Calculated properties

- wurtzite AlN with Sc on 27.1% of the cation sites, (0001) film at -1% biaxial strain, one quasi-random Al35Sc13N48 cell, uniform polarization reversal through the layered hexagonal structure: r²SCAN (remark: not checked against measurements) switching barrier 357.1 meV per formula unit, energy of the reversed state relative to the start, with the dopants left in place 3.0 meV per formula unit
- Pca2₁ HfO2 with 6.25% Y on cation sites, compensated by vacancies on 1.56% of O sites, σ = 0, one Hf30Y2O63 SQS supercell, coherent polarization reversal with polar/spacer layer exchange: r2SCAN+rVV10 (remark: not checked against measurements; another path to the same state is lower) switching barrier 96.0 meV per formula unit
- Hf0.5Zr0.5O2 (polar orthorhombic, Pca2_1) co-doped with La on 3.12% and Ga on 3.12% of cation sites, with charge-compensating vacancies on 1.56% of the O sublattice, stress-free, one Hf15Zr15LaGaO63 SQS, homogeneous ferroelectric reversal along the tetragonal-mediated path: DFT-LDA (remark: not checked against measurements; the tetragonal structure is distorted) switching barrier 50.1 meV per formula unit, energy of the reversed state relative to the start, with the dopants left in place 25.3 meV per formula unit, spontaneous polarization (half the charge switched along c) 50.5 μC/cm²
- Pca2₁ ZrO2 with 3.12% Sr on cation sites, compensated by vacancies on 1.56% of O sites, (111) film, biaxial strain ε = -2%, one Zr31SrO63 quasirandom cell, lowest-lying unconstrained +P to −P path found, 32 f.u.: r²SCAN (remark: not checked against measurements) switching barrier 26.1 meV per formula unit
- orthorhombic Pca2_1 Hf0.5Zr0.5O2 doped with Ge on 6.25% of the cation sites, with uncompensated vacancies on 3.12% of the O sites, σ = 0, Hf15Zr15Ge2O62 SQS (one configuration), homogeneous P reversal through Pbcm, O anions traversing the metal planes: r²SCAN (remark: not checked against measurements) switching barrier 152.9 meV per formula unit, energy of the reversed state relative to the start, with the dopants left in place 1.1 meV per formula unit, spontaneous polarization (half the charge switched along c) 73.6 μC/cm²
- polar orthorhombic HfO2 (space group 29) with a cation-site Si fraction of 3.12%, stress-free, one Hf31SiO64 SQS, homogeneous ferroelectric reversal along the tetragonal-mediated path: GGA-PBEsol (remark: not checked against measurements) switching barrier 40.2 meV per formula unit, energy of the reversed state relative to the start, with the dopants left in place 0.2 meV per formula unit, spontaneous polarization (half the charge switched along c) 49.4 μC/cm²
- Hf0.5Zr0.5O2:(Lu,Ta) in the polar Pca2₁ phase, on 12.5% and 12.5% of cation sites respectively, σ = 0, one Hf12Zr12Lu4Ta4O64 SQS supercell, coherent polarization reversal with polar/spacer layer exchange: HSE06 on r2SCAN+rVV10 geometries (remark: not checked against measurements; may be too low, as this method's own top may lie elsewhere; another path to the same state is lower) switching barrier 27.9 meV per formula unit
- polar orthorhombic (Pca21) ZrO2 with Pb on 3.12% of the cation sites and compensating vacancies on 1.56% of the O sites, stress-free, one quasi-random Zr31PbO63 cell, uniform polarization reversal with oxygen crossing the cation planes, through Pbcm: HSE06 on r2SCAN+rVV10 geometries (remark: not checked against measurements) switching barrier 156.1 meV per formula unit
- polar orthorhombic ZrO2 (space group 29) with a cation-site Sn fraction of 6.25%, σ = 0, Zr30Sn2O64 SQS (one configuration), homogeneous P reversal through Pbcm, O anions traversing the metal planes: DFT-LDA (remark: not checked against measurements) switching barrier 130.1 meV per formula unit, energy of the reversed state relative to the start, with the dopants left in place 0.2 meV per formula unit, spontaneous polarization (half the charge switched along c) 67.6 μC/cm²
- wurtzite GaN doped with Sc (41.7% of all cation sites), with the dopants filling adjacent c-planes in sequence, zero stress, Ga28Sc20N48 supercell, lowest-energy unconstrained polarization switching path found for 48 formula units: r2SCAN+rVV10 (remark: not checked against measurements) switching barrier 72.8 meV per formula unit
- AlN (wurtzite), Si content 12.5% of cation sites, compensating cation vacancies 4.17% of cation sites, zero stress, single Al40Si6N48 SQS, lowest-energy unconstrained switching path found, 48 f.u. reversed: r2SCAN+rVV10 (remark: not checked against measurements) switching barrier 82.3 meV per formula unit
- polar orthorhombic (Pca21) ZrO2, (111) film at -3% biaxial strain, lowest unconstrained path found for polarization reversal in 32 formula units: r2SCAN+rVV10 (remark: not checked against measurements; the path passes a structure below both polar states) switching barrier 15.6 meV per formula unit
- polar orthorhombic ZrO2 (space group 29) with a cation-site Ti fraction of 6.25%, (001) film with εxx = εyy = 0% in the film plane, one Zr30Ti2O64 SQS supercell, homogeneous reversal, former spacer layers carrying the polarization afterwards and former polar layers acting as spacers: GGA-PBEsol (remark: not checked against measurements) switching barrier 37.8 meV per formula unit, energy of the reversed state relative to the start, with the dopants left in place 0.0 meV per formula unit, spontaneous polarization (half the charge switched along c) 53.5 μC/cm²
- w-AlN:Y with Y at 8.33% of cation sites, located in every other (0001) cation plane, Al44Y4N48 cell at zero stress, uniform ferroelectric switching through the h-BN-like structure: DFT-LDA (remark: not checked against measurements) switching barrier 210.7 meV per formula unit, energy of the reversed state relative to the start, with the dopants left in place 0.0 meV per formula unit
- wurtzite GaN with Mg on 2.08% of the cation sites and O on 2.08% of the anion sites, stress-free, one quasi-random Ga47MgN47O cell, uniform polarization reversal through the layered hexagonal structure: DFT-LDA (remark: not checked against measurements) switching barrier 464.7 meV per formula unit, energy of the reversed state relative to the start, with the dopants left in place 0.0 meV per formula unit
- Pca2₁ Hf0.5Zr0.5O2 with 6.25% Ga on cation sites, compensated by vacancies on 1.56% of O sites, film orientation (111), biaxial strain +1%, one Hf15Zr15Ga2O63 SQS, switching path: uniform, via Pbcm, oxygen through the cation planes: GGA-PBEsol (remark: not checked against measurements) switching barrier 149.3 meV per formula unit, energy of the reversed state relative to the start, with the dopants left in place 8.8 meV per formula unit, spontaneous polarization (half the charge switched along c) 71.7 μC/cm²